Within r²SCAN, Ba$_2$CaPt$_4$In$_3$ [P$\bar{4}$m2, no. 115] is found to have a volume of 25.3 Å³ per atom. YZn2P2 [P-3m1] was studied in r²SCAN, where its volume equals 18.5 Å³ per atom. Within r²SCAN, YNi$_9$Si$_3$ [C2/m, no. 12] is found to have a volume of 11.8 Å³ per atom. Y2Pt3AuSn4 [P-4m2] was studied in r²SCAN, where its volume equals 22.1 Å³ per atom. Within r²SCAN, CaZr(AsO$_4$)$_2$ [C2/m, no. 12] is found to have a volume of 14.2 Å³ per atom. Within r²SCAN, CaTaO$_2$N [I4/mcm, no. 140] is found to have a volume of 12.1 Å³ per atom. NaCuMnSe$_2$S [Cmcm, no. 63] was studied in r²SCAN, where its volume equals 19.4 Å³ per atom. Within r²SCAN, TaNb$_6$Pd [I4/mmm, no. 139] is found to have a volume of 17.6 Å³ per atom. Within r²SCAN, La$_2$Pd$_4$Al$_3$ [Cmce, no. 64] is found to have a volume of 19.3 Å³ per atom. Within r²SCAN, CrFe$_4$Ga [Imma, no. 74] is found to have a volume of 12.3 Å³ per atom. Within r²SCAN, Ti4MnCo5 [P4/mmm] is found to have a volume of 13.1 Å³ per atom. Within r²SCAN, TaPt6In [P4/mmm] is found to have a volume of 15.9 Å³ per atom.